Computed values

| Crystal | Symmetry | System | Functional | Largest span of ³¹P's shielding [ppm] |
|---|---|---|---|---|
| BeLiP | P4/nmm, #129 | element: P | an NMR calculation (GIPAW in r2SCAN-L) | 100 |